ScLaYAg (P4mm) | optPBE-vdW (remark: doubtful) | average v$_F$: 2.375 10⁵ m/s
Ca$_3$Mg$_3$La$_4$ (P2/m) | HISS (remark: doubtful: the cell and its end members may not have kept one structure) | excess enthalpy over a mechanical mixture of R-3m Ca$_3$La$_2$ and R-3m Mg$_3$La$_2$: -65.27 meV per atom
YScRhNi (F-43m) | SevenNet-l3i5 (machine-learned potential) | bulk modulus K: 111 GPa
IrPt$_2$Al$_2$ (P-3m1), 5 GPa | DFT-LDA | density of states within about 0.2 eV of the Fermi energy: 0.236 states/eV per atom
KRhTe$_2$ (P-3m1) | r²SCAN+D3(BJ)-ATM (remark: doubtful) | relative permittivity ε$_r$ (electronic contribution, averaged over directions): 12.62 | isotropically averaged refractive index n(λ → ∞): 3.553
Si$_3$GeSn$_2$ (P3m1), biaxially strained by -0.75% in the (0001) plane | DFT-LDA | calculated band gap: 0.0 eV
SrCaNCl (P-6m2) | r2SCAN meta-GGA | cell volume per atom: 21 A^3/atom
LuOF (R-3m) | OFR2 | calculated band gap: 5.0 eV